Computed values

LiCu3TiTe4 (P-43m), neutral Li-on-Ti antisite, 36-atom cell; r2SCAN meta-GGA; mean outward shift of the defect site's first shell of neighbours 0.019 Å; largest shift of a host atom 0.041 Å
AlC2Nb4P (P-6m2), neutral antisite carbon on the phosphorus sublattice, 32 atoms per supercell; r2SCAN meta-GGA; mean outward shift of the defect site's first shell of neighbours -0.127 Å; largest shift of a host atom 0.128 Å
PdTa2Ti5 (Fmm2), neutral missing tantalum atom, 32 atoms per supercell; r2SCAN meta-GGA; mean outward shift of the defect site's first shell of neighbours -0.025 Å; largest shift of a host atom 0.346 Å
BrCl3Ta (Immm), neutral missing chlorine atom (1-fold site), 30 atoms per supercell; r²SCAN+D3(BJ); mean outward shift of the defect site's first shell of neighbours 0.407 Å; largest shift of a host atom 0.411 Å
B4FeTa (P6/mmm), neutral missing boron atom, 24 atoms per supercell; DFT (PBEsol); mean outward shift of the defect site's first shell of neighbours -0.019 Å; largest shift of a host atom 0.117 Å
Ti4WC4N (R-3m), neutral C vacancy (next to 3 Ti and 3 W), 40-atom cell; r2SCAN meta-GGA; mean outward shift of the defect site's first shell of neighbours 0.062 Å; largest shift of a host atom 0.068 Å
Al2C3Hf2Ti3 (R-3m), neutral missing carbon atom (next to 6 Ti), 40 atoms per supercell; r2SCAN meta-GGA; mean outward shift of the defect site's first shell of neighbours 0.088 Å; largest shift of a host atom 0.091 Å
CaCu4In (F-43m), neutral antisite indium on the copper sublattice, 24 atoms per supercell; r2SCAN meta-GGA; mean outward shift of the defect site's first shell of neighbours 0.077 Å; largest shift of a host atom 0.092 Å
Cd2K3RbSn2 (Pm), neutral antisite cadmium on the potassium sublattice (site 2 of 3), 32 atoms per supercell; r2SCAN meta-GGA; mean outward shift of the defect site's first shell of neighbours -0.119 Å; largest shift of a host atom 0.544 Å
Cu7Y3Zn2 (C2/m), neutral missing copper atom (6-fold site), 36 atoms per supercell; r2SCAN meta-GGA; mean outward shift of the defect site's first shell of neighbours 0.027 Å; largest shift of a host atom 0.048 Å
AuBiCuIn (P3m1), neutral missing indium atom, 36 atoms per supercell; r2SCAN meta-GGA; mean outward shift of the defect site's first shell of neighbours 0.123 Å; largest shift of a host atom 0.206 Å
Al4Co2CuRu (R-3m), neutral missing cobalt atom, 32 atoms per supercell; r2SCAN meta-GGA; mean outward shift of the defect site's first shell of neighbours -0.008 Å; largest shift of a host atom 0.061 Å
rhombohedral scandium(III) fluoride (R-3c), neutral missing scandium atom, 32 atoms per supercell; DFT (PBEsol); mean outward shift of the defect site's first shell of neighbours -0.151 Å; largest shift of a host atom 2.077 Å
CdHgS4Zn2 (I-4), neutral antisite mercury on the cadmium sublattice, 32 atoms per supercell; r2SCAN meta-GGA; mean outward shift of the defect site's first shell of neighbours 0.020 Å; largest shift of a host atom 0.021 Å
PtRhSi (F-43m), neutral missing silicon atom, 48 atoms per supercell; r2SCAN meta-GGA; mean outward shift of the defect site's first shell of neighbours -0.040 Å; largest shift of a host atom 0.069 Å
HfSi2Ta3 (Fmm2), neutral missing silicon atom, 36 atoms per supercell; r2SCAN meta-GGA; mean outward shift of the defect site's first shell of neighbours -0.044 Å; largest shift of a host atom 0.106 Å
BaCu2Si (R-3m), neutral antisite silicon on the copper sublattice, 32 atoms per supercell; r2SCAN meta-GGA; mean outward shift of the defect site's first shell of neighbours 0.001 Å; largest shift of a host atom 0.199 Å
Zr2PdAu3 (P4mm), neutral Pd-on-Au antisite (next to 5 Au and 5 Zr), 24-atom cell; r2SCAN meta-GGA; mean outward shift of the defect site's first shell of neighbours -0.023 Å; largest shift of a host atom 0.029 Å
Ag4AuPd (C2/m), neutral missing silver atom (next to 7 Ag, 2 Au and 3 Pd), 36 atoms per supercell; r2SCAN meta-GGA; mean outward shift of the defect site's first shell of neighbours -0.038 Å; largest shift of a host atom 0.118 Å
CdMgSeTe (Cc), neutral missing cadmium atom, 32 atoms per supercell; HSE06 hybrid DFT; mean outward shift of the defect site's first shell of neighbours -0.353 Å; largest shift of a host atom 0.880 Å
Fe5Ga7Sc (Cm), neutral missing iron atom (next to 3 Fe and 7 Ga), 26 atoms per supercell; r2SCAN meta-GGA; mean outward shift of the defect site's first shell of neighbours -0.038 Å; largest shift of a host atom 0.139 Å
HfMoO4 (Cmmm), neutral missing oxygen atom (next to 1 Hf and 2 Mo), 24 atoms per supercell; r2SCAN meta-GGA; mean outward shift of the defect site's first shell of neighbours -0.064 Å; largest shift of a host atom 0.121 Å
MnPd5 (Amm2), neutral missing palladium atom (site 3 of 3), 36 atoms per supercell; DFT (PBEsol); mean outward shift of the defect site's first shell of neighbours -0.039 Å; largest shift of a host atom 0.052 Å
Ir2SnU2 (P4/mbm), neutral antisite iridium on the tin sublattice, 30 atoms per supercell; DFT (PBEsol); mean outward shift of the defect site's first shell of neighbours -0.045 Å; largest shift of a host atom 0.085 Å
ordered AlP0.8As0.2 (Cm), neutral antisite arsenic on the phosphorus sublattice (site 1 of 4), 50 atoms per supercell; HSE06 hybrid DFT; mean outward shift of the defect site's first shell of neighbours 0.061 Å; largest shift of a host atom 0.063 Å
AlCa3Na3P4 (P63mc), neutral antisite phosphorus on the aluminum sublattice, 44 atoms per supercell; r2SCAN meta-GGA; mean outward shift of the defect site's first shell of neighbours 0.014 Å; largest shift of a host atom 0.213 Å
As3GeRh6Sr (P-6m2), neutral antisite germanium on the arsenic sublattice, 33 atoms per supercell; r2SCAN meta-GGA; mean outward shift of the defect site's first shell of neighbours 0.008 Å; largest shift of a host atom 0.027 Å
cerium fluorosulfide (CeSF) (P4/nmm), neutral missing fluorine atom, 24 atoms per supercell; DFT (PBEsol); mean outward shift of the defect site's first shell of neighbours 0.005 Å; largest shift of a host atom 0.063 Å
montebrasite (AlHLiO5P), neutral missing aluminum atom (site 2 of 2), 36 atoms per supercell; r2SCAN meta-GGA; mean outward shift of the defect site's first shell of neighbours 0.112 Å; largest shift of a host atom 1.124 Å
CaFeTaO5 (C2/c), neutral Fe-on-Ca antisite, 32-atom cell; DFT (PBEsol); mean outward shift of the defect site's first shell of neighbours -0.057 Å; largest shift of a host atom 0.876 Å
ScRh6Ga5 (C2/m), neutral Sc-on-Rh antisite (next to 7 Ga, 6 Rh and 1 Sc), 36-atom cell; r2SCAN meta-GGA; mean outward shift of the defect site's first shell of neighbours 0.042 Å; largest shift of a host atom 0.144 Å
Ga2In2Se3Te (P3m1), neutral antisite gallium on the indium sublattice (site 1 of 4), 48 atoms per supercell; r²SCAN+D3(BJ); mean outward shift of the defect site's first shell of neighbours -0.156 Å; largest shift of a host atom 0.165 Å